{"compound": "H-terminated Si(110) (one H per surface Si atom)", "system": "etch step (*Si)(*SiH)2Si• + HCl(g) → (*Si)(*SiH)2SiCl + H(g) (the dangling bond taking Cl from HCl), 1.25 nm² cell", "method": "r²SCAN+rVV10", "remark": "its k-points omit Γ, so the gap may be too wide", "slab valence band maximum (VBM) including surface states, relative to vacuum, before reaction [eV]": -5.07, "E_LUMO (slab, before reaction, vs. vacuum) [eV]": -3.86, "top of the slab's occupied states relative to vacuum at the end of the step, with any evolved gas removed [eV]": -5.47, "bottom of the slab's unoccupied states relative to vacuum at the end of the step, with any evolved gas removed [eV]": -3.39}
{"compound": "OH-terminated α-cristobalite SiO₂(101) with 4.9 OH nm⁻² as single silanols", "system": "reaction O-GeF3* + H2O → O-GeF2(OH)* + HF (co-reactant's ligand exchange; following O-H* + GeF4 → O-GeF3* + HF; the grafted Ge is bonded to one O of the surface), 1.63 nm² cell", "method": "r²SCAN+rVV10", "highest occupied orbital energy E_HOMO of the unreacted slab (vacuum level at zero) [eV]": -8.31, "pre-reaction slab LUMO (vs. vacuum) [eV]": -2.73, "change in the supercell dipole moment along the outward surface normal from the pre-reaction surface to the TS [e Å]": -0.43}